compound	system	method	remark	solute binding energy relative to a substitutional site in bulk NiSi₂, negative if bound [eV]
Si-site Co at the Σ11 symmetric tilt grain boundary with (113) boundary plane and [11̄0] tilt axis in fluorite NiSi₂	segregation site: most compressed Si, boundary area per solute atom = 0.72 nm²	DFT (r2SCAN)	not checked against measurements	0.32